| crystal | case | method | Ni–N(ring) WBI | lowest Ni–OH2 Wiberg bond index | highest Wiberg bond index (WBI) between Ni and a coordinated water molecule |
|---|---|---|---|---|---|
| [Ni(CH$_2$N$_5$)(H$_2$O)$_5$]⁺ in aqueous solution | octahedral, triplet, ligand bound by 1 ring N; ligand, in any protonation state: 5-aminotetrazolate | ωB97M-V/SMD//B3LYP-D4 with no outer waters | 0.25 | 0.15 | 0.17 |